Calculated properties

Task: estimate the DFT (PBE) result for W2Ta(010) surface (Fmmm, No. 69) (thickness t = 11.5 Å).
Answer: average nearest-neighbor distance 2.744 Å, distance between the top and bottom atomic planes of the slab 9.271 Å and shortest nearest-neighbor distance 2.699 Å

Q: What does DFT (PBE) give for Ni2HfSb(10-10) surface (P63/mmc, No. 194) (thickness t = 11.0 Å)?
A: The average nearest-neighbor distance is 2.511 Å, the distance between the top and bottom atomic planes of the slab is 9.392 Å and the shortest nearest-neighbor distance is 2.364 Å.

Q: What does DFT (PBEsol) give for GeSi2C2Sn(100) surface (Imm2, No. 44) (thickness t = 9.3 Å)?
A: The average nearest-neighbor distance is 2.012 Å, the distance between the top and bottom atomic planes of the slab is 8.125 Å and the shortest nearest-neighbor distance is 1.768 Å.

Q: What does DFT (PBE) give for AlCuNi(11-20) surface (P3m1, No. 156) (thickness t = 4.0 Å)?
A: The average nearest-neighbor distance is 2.434 Å, the distance between the top and bottom atomic planes of the slab is 2.940 Å and the shortest nearest-neighbor distance is 2.373 Å.

Task: estimate the DFT (PBEsol) result for a (111) film of Cd (~13 Å thick, outermost Cd replaced by Sn).
Answer: average nearest-neighbor distance 3.075 Å

Q: What does r2SCAN meta-GGA give for the (001) surface of TiIrSi2 (P21/m) (18.1 Å film)?
A: The average nearest-neighbor distance is 2.422 Å, the distance between the top and bottom atomic planes of the slab is 17.40 Å and the shortest nearest-neighbor distance is 2.366 Å.

Q: What does DFT (PBEsol) give for PtIr3(010) surface (Pmmn, No. 59) (thickness t = 7.7 Å)?
A: The average nearest-neighbor distance is 2.650 Å, the distance between the top and bottom atomic planes of the slab is 5.759 Å and the shortest nearest-neighbor distance is 2.625 Å.

Task: estimate the DFT (PBEsol) result for Ni4MoTi(110) surface (C2/m, No. 12) (thickness t = 7.5 Å).
Answer: average nearest-neighbor distance 2.437 Å, distance between the top and bottom atomic planes of the slab 6.358 Å and shortest nearest-neighbor distance 2.379 Å